Calculated properties

an optimally tuned hybrid (PBE-based) run on Al2SiS (I-42d) finished: calculated excess of the least direct gap over the band gap, by the optimally tuned hybrid = 0.40 eV, tuned share of exact exchange at short range = 23.4 %, spread of the Wannier function that it's tuned on = 7.99 Å²
an optimally tuned hybrid (PBE-based, with a spin-orbit correction) run on SrAg2SnS4 (I222) finished: calculated excess of the least direct gap over the band gap, by the optimally tuned hybrid = 0.75 eV
an optimally tuned hybrid (PBE-based) run on BeAl2SiN4 (Pc) finished: calculated excess of the least direct gap over the band gap, by the optimally tuned hybrid = 0.11 eV, tuned share of exact exchange at short range = 29.4 %, spread of the Wannier function that it's tuned on = 1.25 Å²
an optimally tuned hybrid (PBE-based, with a spin-orbit correction) run on Ba6PtTi5O18 (P3m1) finished: calculated excess of the least direct gap over the band gap, by the optimally tuned hybrid = 0.16 eV